Simulation summary

Crystal; Space group; Functional; Result
tetragonal Ag3AuCa2Ga4; P-4m2; r²SCAN; "elastic constant C11 87.9 GPa; elastic constant C12 50.0 GPa; elastic constant C13 67.2 GPa; elastic constant C33 104 GPa; elastic constant C44 23.0 GPa; elastic constant C66 22.3 GPa"
cubic Fe4LaO12Sr3; Im-3m; r2SCAN+U; "elastic constant C11 288 GPa; elastic constant C12 116 GPa; elastic constant C44 109 GPa"
cubic Cu3Fe4MgO12; Im-3; r2SCAN+U; "elastic constant C11 316 GPa; elastic constant C12 145 GPa; elastic constant C44 86.2 GPa"
orthorhombic BiCuNiO4; Imma; r2SCAN+U; "elastic constant C44 75.8 GPa; elastic constant C55 49.8 GPa; elastic constant C66 41.2 GPa"